First-principles data

According to DFT (PBEsol), the (110) surface of FeCoNi in I4mm (6.9 Å film) has a density of states within about 0.2 eV of the Fermi level of 1.151 states/eV per atom, a spin polarisation near the Fermi level of -71.13 % and a largest spin moment on one atom of 2.885 μB.

According to WC, a (010) slab of orthorhombic TiCrO4 in Cmmm (9.7 Å film) has a density of states within about 0.2 eV of the Fermi level of 0.304 states/eV per atom, a spin polarisation near the Fermi level of 100 % and a largest spin moment on one atom of 2.484 μB.

According to DFT (PBE), a (0001) slab of hexagonal Pt2Si3 in P6_3/mmc (12.0 Å film) has a density of states within about 0.2 eV of the Fermi level of 0.301 states/eV per atom.

At the DFT (PBE) level, the (001) surface of AuInSn in C2/m (11.6 Å film) shows a density of states within about 0.2 eV of the Fermi level of 0.453 states/eV per atom.